PET-MAD-S 1.6 (machine-learned potential) predicts that SrMgSF2 [P4mm] has a VRH shear modulus G of 30.14 GPa, an E_VRH of 77.88 GPa, an elastic stiffness c11 of 137.2 GPa, an elastic stiffness c12 of 46.51 GPa, an elastic stiffness c13 of 52.46 GPa and an elastic stiffness c33 of 54.76 GPa.